DFT results

Pd5Au2Al (space group I4/mmm), neutral palladium vacancy (next to 4 Al and 8 Pd), 32-atom supercell, referenced to the pure elements; DFT-r2SCAN; defect formation energy: 0.92 eV
AuGa (space group Pnma), (100) surface, 6.1 Å film; DFT-r2SCAN; work function: 4.47 eV
Rb6Ag3Cr3Se2Cl16 (space group P1), middle one of the dopant pairs; PBEsol+DMFT; largest lasting moment of a d shell in the paramagnet: 3.196 μB; largest instantaneous moment of a d shell: 3.380 μB
In6TeS2Se3 (space group P3m1); rVV10; elastic constant C33: 38.05 GPa; elastic constant C44: 10.73 GPa; Poisson's ratio (Hill average): 0.285
TaAuAl (001) (space group P4/nmm), t_film = 8.7 Å; PET-OMat-S (machine-learned potential); surface energy: 0.82 J/m²
Fe4Co3 (0001) (space group R-3m), t_film = 5.7 Å; r2SCAN+rVV10; calculated band gap: 0.00 eV
Mn2NiAl3 (110) (space group P4/mmm), t_film = 3.9 Å; DFT-HSE06 (remark: doubtful); density of states within about 0.2 eV of the Fermi level: 0.328 states/eV per atom; spin polarisation near the Fermi level: -9.49 %
Sr4Mg3 (101) (space group I4/mmm), t_film = 8.1 Å; DFT-HSE06; density of states within about 0.2 eV of the Fermi level: 0.797 states/eV per atom
Hg2SeTe (110) (space group I-42d), t_film = 6.7 Å; GW (G₀W₀@PBEsol); calculated band gap: 1.60 eV
Zr5Rh4Cu (110) (space group P4/mmm), t_film = 9.3 Å; r2SCAN+SOC; density of states within about 0.2 eV of the Fermi level: 0.755 states/eV per atom
YPo (space group Fm-3m), polonium-site bismuth, doped with 25% bismuth; BEEF-vdW; density of states within about 0.4 eV of the Fermi level: 0.602 states/eV per atom
VMn2Co (110) (space group Fm-3m), t_film = 6.0 Å; DFT-r2SCAN (remark: doubtful); mean distance to the nearest neighbour: 2.505 Å; distance between the film's outermost nuclei: 4.404 Å; shortest distance between two atoms: 2.476 Å